Q: What does LDA give for VSi$_2$ (vanadium silicide) [I4/mmm, No. 139]?
A: The density of states N(E) averaged over approximately E$_F$ ± 0.2 eV is 0.397 states/eV per atom and the average v$_F$ is 5.072 10⁵ m/s.

Q: What does LDA give for InAlTe$_2$ (indium aluminum telluride) [I$\bar{4}$2d, No. 122]?
A: The formation enthalpy is -0.24 eV atom⁻¹.

Task: estimate the GGA-PBEsol result for RbVBr$_3$ (rubidium vanadium bromide) [P6$_3$/mmc, No. 194] (ε = +1.5% along [1$\bar{1}$00], all other strain components zero).
Answer: maximum local spin moment 2.591 μ_B, elastic strain energy 0.514 meV per atom and uniaxial tensile stress (negative in compression) 0.416 GPa
Experimentally, unstrained RbVBr3 (P63/mmc) has an ordered moment of 1.53 μB (for V, neutron diffraction).

Q: What does AM05 give for CdHgZnTe$_3$ (cadmium mercury zinc telluride) [I4mm, No. 107] (1 GPa)?
A: The density of states N(E) averaged over approximately E$_F$ ± 0.2 eV is 0.462 states/eV per atom.

Q: What does HSE give for CsAgCdSe2 [I-4m2] (on the lattice of CsAgCdTe2)?
A: The calculated electronic band gap is 1.51 eV.

Task: estimate the LDA result for Zn$_6$MnO$_8$ (zinc manganese oxide) [Fm$\bar{3}$m, No. 225].
Answer: maximum local spin moment 2.709 μ_B

Q: What does OFR2 give for Sb3Se3O [P63/m] (remark: doubtful)?
A: The density of states N(E) averaged over approximately E$_F$ ± 0.4 eV is 0.277 states/eV per atom.

Task: estimate the WC result for Sr6CTeCl6 [P4/mmm].
Answer: formation enthalpy -1.89 eV atom⁻¹

Task: estimate the PBEsol+DMFT result for the Ti-Fe-In compound Ti$_2$Fe$_2$In [P4/mbm, No. 127].
Answer: largest local d moment surviving at long times in the paramagnet 0.797 μ_B, instantaneous d-shell moment (maximum over sites) 1.886 μ_B and quasiparticle mass renormalisation 1.809

Task: estimate the r²SCAN result for the Pt-Cu-Al compound Pt$_5$CuAl$_4$ [P4/mmm, No. 123].
Answer: V/N 14.2 Å3/atom

Task: estimate the LDA (VWN) result for Ag2SnSbSe4 [P2/m].
Answer: density of states N(E) averaged over approximately E$_F$ ± 0.2 eV 0.229 states/eV per atom

Task: estimate the rVV10 result for Hf$_5$PbSe$_8$ (hafnium lead selenide) [C2/m, No. 12] (under biaxial strain of +1% in the (100) plane).
Answer: density of states N(E) averaged over approximately E$_F$ ± 0.4 eV 0.509 states/eV per atom, elastic strain energy 1.802 meV per atom and average in-plane stress (tensile positive) 1.128 GPa

Q: What does r2SCAN+D3(BJ) give for GeS$_2$ [P4$_2$/nmc, No. 137]?
A: The m$_h$* (harmonic average over directions) is 1.116 m0.

Task: estimate the PET-OMat-S (machine-learned potential) result for PtVGeSi [P4mm, No. 99].
Answer: formation enthalpy -0.29 eV atom⁻¹

Task: estimate the r²SCAN result for TaNb$_3$Co$_4$P$_4$ (tantalum niobium cobalt phosphide) [Pm, No. 6] (3 GPa).
Answer: V/N 12.4 Å3/atom

Task: estimate the GGA-PBEsol result for CdHgZn$_3$Se$_5$ (cadmium mercury zinc selenide) [Imm2, No. 44].
Answer: calculated smallest direct gap 0.416 eV

Q: What does rMS-RPBEl give for K2SI3Br3 [Fmm2] (+2.4% biaxial strain in the (001) plane)?
A: The calculated smallest direct gap is 1.401 eV.

Task: estimate the rSCAN result for NbSn3S7Se [R3m].
Answer: calculated electronic band gap 0.00 eV

Q: What does r2SCAN+D4 give for C$_2$N$_4$O$_4$Se$_3$ [C2/c, No. 15]?
A: The V/N is 16.0 Å3/atom.

Task: estimate the r²SCAN result for RhPd3Cu4 [I4/mmm].
Answer: K$_0$ 181 GPa

Q: What does HSE give for Ga$_3$In$_4$As$_4$Sb$_3$ [R3m, No. 160] (under biaxial strain of +1% in the (0001) plane)?
A: The calculated electronic band gap is 0.34 eV.

Q: What does HSE12s give for In2Ga2PSb3 [P3m1]?
A: The calculated electronic band gap is 0.00 eV.

Task: estimate the HSE result for In$_3$BP$_4$ [Amm2, No. 38].
Answer: theoretical density 4.577 g/cm3, mean nearest-neighbour (NN) spacing 2.268 Å, lattice constant a 3.923 Å, lattice parameter b 7.863 Å, c lattice constant 11.27 Å and average distance from the In site to its 4 nearest neighbors 2.517 Å

Q: What does GGA-PBEsol give for Sc$_2$InN (scandium indium nitride) [R$\bar{3}$m, No. 166] (ε_[0001] = +2%, uniaxial)?
A: The V/N is 17.0 Å3/atom.